Calculated properties

We ran PBE0-D3(BJ)/SMD//B3LYP-D4 on the Si–O bond-breaking step in the wet etching of SiO2 (modeled by the SiF3-OSiH3 cluster) by aqueous HO2⁻ with retention of the etchant's O–O bond (plus 3 explicit H2O, etchant conc. 1 M, proceeding associatively) (remark: this method missed its lab check; no saddle was found, so a constrained structure stands in for it; in ωB97M-V/SMD it lies below a neighboring minimum, so is no barrier from that side) and found that its Gibbs energy of the first transition state relative to the separated reactants (Si-O forms, 25 °C) is 21.2 kJ/mol.
We ran ωB97M-V/C-PCM//B3LYP-D4 on W–O bond cleavage in WO2(OH)-OWO2OH (a cluster model of WO3) by HF in aqueous solution (3 additional explicit waters, etchant concentration 1 mol/L, via initial coordination of the entering group to the metal) (remark: this method missed its lab check; in ωB97M-V/SMD it lies below a neighboring minimum, so is no barrier from that side; includes the metal's uptake of water; the metal may hold too few waters; forms with a further bridge, which can be much lower, were left out) and found that its Gibbs energy of the first transition state relative to the separated reactants (W-F forms, 25 °C) is -34.7 kJ/mol.
When the hydrolysis of the Si–C bond in Si(OH)2F-CH2SiH3 (a cluster model of SiC or SiCO) by water in aqueous solution (extra explicit H2O: 3, medium: pure water, mechanism: associative) is calculated with ωB97M-V/C-PCM//B3LYP-D4 (remark: this method missed its lab check; in ωB97M-V/SMD it lies below a neighboring minimum, so is no barrier from that side), the Gibbs energy of the first transition state relative to the separated reactants (Si-O forms and 3 H transfers, 25 °C) is 89.0 kJ/mol.
When HF2⁻ attack on the germanium model cluster Ge(GeH3)F2-H in water with cleavage of the Ge–H bond (plus 3 explicit H2O, etchant conc. 1 M, proceeding associatively) is calculated with PBE0-D3(BJ)/SMD//B3LYP-D4 (remark: this method missed its lab check; no saddle was found, so a constrained structure stands in for it), the Gibbs energy of the first transition state relative to the separated reactants (Ge-F forms, 25 °C) is 32.0 kJ/mol.
We ran LC-ωPBE-D3(BJ)/SMD//B3LYP-D4 on the oxidative attack of aqueous H2O2, accompanied by the F⁻ ion, on the Ge–Si bond of the SiGe model cluster Ge(SiH3)(OH)2-SiH3 (microsolvated by 3 additional waters, 1 M etchant with its components preassociated, oxidation via a stepwise route) (remark: this method missed its lab check; no saddle was found, so a constrained structure stands in for it) and found that its Gibbs energy of the first transition state relative to the separated reactants (Si-F forms, 25 °C) is 38.6 kJ/mol.
When the aqueous cleavage of the Si-F bond of SiH2(SiH3)-F (a cluster model of silicon after a halogen's etch) by acid hydrolysis with H3O⁺ (3 further explicit waters, etchant at 1 mol/L, associative path) is calculated with ωB97M-V/C-PCM//B3LYP-D4 (remark: this method missed its lab check; no saddle was found, so a constrained structure stands in for it; probably too high, as the hydronium must stay beside the bond), the Gibbs energy of the first transition state relative to the separated reactants (Si-O forms, 25 °C) is 68.1 kJ/mol.
We ran r2SCAN-D4/SMD//B3LYP-D4 on the aqueous cleavage of the Si-O bond of SiF3-OSi(OH)3 (a cluster model of SiO2) by OH⁻ (3 further explicit waters, etchant at 1 mol/L, associative path) (remark: this method missed its lab check; the vibrations don't confirm a saddle) and found that its Gibbs energy of the first transition state relative to the separated reactants (Si-O forms and H transfer, 25 °C) is -21.7 kJ/mol.
We ran ωB97M-V/SMD//B3LYP-D4 on OH⁻ attack on a Ga(OH)2(H2O)-AsH2 cluster representing GaAs with Ga–As bond rupture in aqueous medium (reactants plus 6 explicit H2O, etchant conc. 1 M, hydrolysis route) (remark: this method missed its lab check; no saddle was found, so a constrained structure stands in for it; includes the metal's uptake of water; the metal may hold too few waters) and found that its Gibbs energy of the first transition state relative to the separated reactants (Ga-As breaks, 25 °C) is 22.1 kJ/mol.
We ran LC-ωPBE-D3(BJ)/SMD//B3LYP-D4 on Ge–Cl bond cleavage in Ge(OH)3-Cl by OH⁻ in aqueous solution (plus 3 explicit H2O, etchant conc. 1 M, proceeding associatively) (remark: this method missed its lab check; in ωB97M-V/SMD it lies below a neighboring minimum, so is no barrier from that side) and found that its Gibbs energy of the first transition state relative to the separated reactants (Ge-O forms, 25 °C) is 15.0 kJ/mol, its Gibbs energy of the second transition state relative to the separated reactants (H transfer, 25 °C) is 19.6 kJ/mol and its Gibbs energy of the third transition state relative to the separated reactants (Ge-Cl breaks and 2 H transfers, 25 °C) is 13.7 kJ/mol.
When the aqueous cleavage of the Hf-O bond of Hf(OH)3-OTi(OH)3 (a cluster model of doped or mixed HfO2) by HF2⁻ (3 additional explicit waters, etchant concentration 1 mol/L, via initial coordination of the entering group to the metal) is calculated with ωB97M-V/SMD//B3LYP-D4 (remark: this method missed its lab check; the vibrations don't confirm a saddle; includes the metal's uptake of water; the metal may hold too few waters; forms with a further bridge, which can be much lower, were left out), the Gibbs energy of the first transition state relative to the separated reactants (Hf-F forms, 25 °C) is -11.3 kJ/mol.
When the oxidation reaction between H2O2(aq) and the silicon-carbon bond of Si(OSiH3)3-CH3 (cluster representation of a low-permittivity organosilicate) (3 additional explicit water molecules, 1 M etchant, stepwise oxidation) is calculated with LC-ωPBE-D3(BJ)/SMD//B3LYP-D4 (remark: this method missed its lab check; in ωB97M-V/SMD it lies below a neighboring minimum, so is no barrier from that side), the Gibbs energy of the first transition state relative to the separated reactants (Si-O forms and 2 H transfers, 25 °C) is 105.2 kJ/mol.
When water attack on cluster-modeled SiGe (GeF3-SiH3) with Ge-Si bond rupture in aqueous solution (extra explicit H2O: 3, medium: pure water, mechanism: associative) is calculated with ωB97M-V/SMD//B3LYP-D4 (remark: this method missed its lab check; no saddle was found, so a constrained structure stands in for it), the Gibbs energy of the first transition state relative to the separated reactants (Ge-O forms, 25 °C) is 15.5 kJ/mol.
We ran r2SCAN-D4/SMD//B3LYP-D4 on the aqueous oxidation of the Ge-Ge bond of GeH(GeH3)F-GeH3 (a cluster model of germanium) by peracetic acid (3 further explicit waters, etchant at 1 mol/L, multistep oxidation) (remark: this method missed its lab check; in ωB97M-V/SMD it lies below a neighboring minimum, so is no barrier from that side) and found that its Gibbs energy of the first transition state relative to the separated reactants (Ge-O forms and 2 H transfers, 25 °C) is 45.8 kJ/mol.
When the aqueous oxidation of the Ge-Si bond of Ge(OSiH3)(SiH3)2-SiH3 (a cluster model of SiGe under its native oxide) by HO2⁻ (3 further explicit waters, etchant at 1 mol/L, multistep oxidation) is calculated with ωB97M-V/C-PCM//B3LYP-D4 (remark: this method missed its lab check; no saddle was found, so a constrained structure stands in for it), the Gibbs energy of the first transition state relative to the separated reactants (Ge-O forms, 25 °C) is 22.7 kJ/mol.
We ran r2SCAN-D4/SMD//B3LYP-D4 on Si–H bond scission by HF2⁻(aq) in the SiGe model cluster Si(GeH3)F2–H (plus 3 explicit H2O, etchant conc. 1 M, proceeding associatively) (remark: this method missed its lab check; in ωB97M-V/SMD it lies below a neighboring minimum, so is no barrier from that side) and found that its Gibbs energy of the first transition state relative to the separated reactants (Si-F forms, 25 °C) is 21.0 kJ/mol.
We ran r2SCAN-D4/SMD//B3LYP-D4 on the Ge(SiH3)(OH)2-SiH3 + H2O2 reaction in water (Ge–Si bond oxidation, cluster model of SiGe) (4 additional explicit water molecules, 1 M etchant, stepwise oxidation) (remark: this method missed its lab check; in ωB97M-V/SMD it lies below a neighboring minimum, so is no barrier from that side) and found that its Gibbs energy of the first transition state relative to the separated reactants (Si-O forms and 2 H transfers, 25 °C) is 54.8 kJ/mol.